Simulation summary

Crystal; Space group; System; Functional; Remark; Volume [Å³/atom]
TaVSn2; I4mm; -; HSE06 hybrid DFT; -; 20.6
Ru2WNbTa2; Cmmm, #65; uniaxial strain ε = -3% along [001]; HSE06 hybrid DFT; -; 15.7
PdHf5; P4/mmm, #123; -; DFT (PBEsol); -; 20.2
PtAg; P4/nmm, #129; -; DFT (PBEsol); -; 15.7
Ca3CdO4; Pmmm; -0.5% biaxial strain in the (001) plane; PET-OMAD-S+D3(BJ) (machine-learned potential); -; 12.9
Fe4AsP; Imma; -; PET-OMat-S (machine-learned potential); not the ground state; 12.0
GaCdSbSe; R3m, #160; -; r2SCAN meta-GGA; -; 28.9
Ge2SnTe2S2; Cm; -; rev-vdW-DF2; -; 26.9